DFT results

[r²SCAN+D3(BJ)] C₈H₂₂N₂O₂₀ [P1̄], under 3 GPa pressure (remark: doubtful): conduction-band effective mass = 6.98 m₀
[DFT (r2SCAN)] SnTiPb₂O₆ [Pmm2]: conduction-band effective mass = 0.65 m₀
[PBEsol+D3] MgSbSe2I [C2/m]: conduction-band effective mass = 0.29 m₀
[DFT (r2SCAN)] MoPb₃O₆ [C2/m], (001) biaxial strain, ε = -3%: conduction-band effective mass = 0.72 m₀
[DFT-PBEsol] CsIF [I4/mmm]: conduction-band effective mass = 0.86 m₀
[DFT-PBEsol] GaAl₃Mg₂Te₈ [C2]: conduction-band effective mass = 0.38 m₀
[rev-vdW-DF2] Zr₂HfS₄Se₂ [P3̄m1]: conduction-band effective mass = 0.52 m₀
[DFT (LDA)] SnBr₂I₂ [C2/c], under 2 GPa pressure (remark: doubtful): conduction-band effective mass = 1.35 m₀
[revTPSS] HgCd₂MgS₄ [I4̄2m], uniaxially strained by -0.8% along [100]: conduction-band effective mass = 0.16 m₀
[hybrid DFT (HSE06)] InBiTa2O8 [I-4], on the lattice of InBiV2O8: conduction-band effective mass = 0.82 m₀
[DFT (r2SCAN)] WIn₆O₁₂ [R3̄]: conduction-band effective mass = 0.27 m₀
[hybrid DFT (HSE06)] Mg₂BaO₃ [Immm]: conduction-band effective mass = 0.53 m₀
[rev-vdW-DF2] Bi₂OS₂ [P4/nmm], under 2 GPa pressure: conduction-band effective mass = 0.23 m₀
[rev-vdW-DF2] LaSeCl [Pmmn] (remark: doubtful: two programs disagree under rev-vdW-DF2): conduction-band effective mass = 1.95 m₀
[WC] AlGa₂P₃ [Cm], (010) biaxial strain, ε = -1% (remark: doubtful): conduction-band effective mass = 0.28 m₀
[rev-vdW-DF2] AuS₂Cl [C222₁], uniaxially strained by +0.5% along [100]: conduction-band effective mass = 0.47 m₀